formula & system & functional & remark & result \\
\hline
clean Co(0001) surface & surface Co atom (bonded to 9 Co, and to 2 F of the adsorbate; 0.1 Å above the adsorbate-free surface's top heavy atom) beside the adsorbed product of the step WF5* → WF4* + F* (earlier: WF6 dissociates at its bond to F), coverage 1.19 per nm² & r2SCAN ΔSCF on r2SCAN+rVV10 geometries & its lab check passed, but had no case like this; its calibration, in a metal, may not carry over; the product may have lower forms; about the mean of a spin-split line & Co 2p3/2 core-level binding energy relative to EF (calibrated against one experimental peak) 778.42 eV \\
bare (-111) surface of monoclinic HfO2 & Co atom (bonded to 7 C, and to Hf of the surface) of intact adsorbed CoCp(CO)2, coverage 0.76 per nm² & r2SCAN ΔSCF on r2SCAN+rVV10 geometries & its lab check passed, but had no case like this; its calibration, in a metal, may not carry over; less sure for a transition metal in a compound & Co 2p3/2 BE (vs. E_vac of the adsorbate-free surface, one-point calibration to experiment) 785.33 eV \\
clean Ir(111) surface & Co atom (bonded to 6 C, and to 3 Ir of the surface) of intact adsorbed CoCp2, coverage 0.98 per nm² & RPBE ΔSCF on r2SCAN+rVV10 geometries & its lab check passed, but had no case like this; partly dissociated, with a bond stretched by over 18%; may be in another magnetic state; its calibration, in a metal, may not carry over; less sure for a transition metal in a compound & Co 2p3/2 core-level binding energy relative to EF (calibrated against one experimental peak) 778.27 eV \\
bare CoSi2(111), ending in a Si-Co-Si trilayer & surface Co atom (bonded to 7 Si, and to Cl and Mo of the adsorbate; 0.4 Å below the adsorbate-free surface's top heavy atom) beside reacted MoOCl4 (split into Cl2MoO (on Co and Si), Cl (on Si) and Cl (on Co and Si)), coverage 0.91 per nm² & r2SCAN ΔSCF on r2SCAN+rVV10 geometries & its lab check passed, but had no case like this; its calibration, in a metal, may not carry over; other products may be lower & Co 2p3/2 core-level binding energy relative to EF (calibrated against one experimental peak) 778.45 eV \\
pristine (001) facet of C54-type TiSi2 & Co atom (in C3CoO3; bonded to 3 C, and to 2 Si and Ti of the surface) of reacted Co(CO)3(NO) (split into C3CoO3 (on Si and Ti), N (on Si and Ti) and O (on Si and Ti)), coverage 0.64 per nm² & r2SCAN ΔSCF on r2SCAN+rVV10 geometries & its lab check passed, but had no case like this; the thin slab distorts; the surface is metastable, as it has a lower form; its calibration, in a metal, may not carry over; other products may be lower; less sure for a transition metal in a compound & Co 2p3/2 core-level binding energy relative to EF (calibrated against one experimental peak) 780.01 eV \\
dried amorphous SiO2, with strained, exposed Si and 1.4 free OH per nm² & Co atom (bonded to 7 C, and to Si of the surface) of intact adsorbed CoCp(CO)2, coverage 0.69 per nm² & r2SCAN ΔSCF on r2SCAN+rVV10 geometries & its lab check passed, but had no case like this; one small patch, and a learned potential made the glass; the surface is metastable, as it has a lower form; its calibration, in a metal, may not carry over; at best metastable, as a reacted form is lower; less sure for a transition metal in a compound & Co 2p3/2 BE (vs. E_vac of the adsorbate-free surface, one-point calibration to experiment) 787.62 eV \\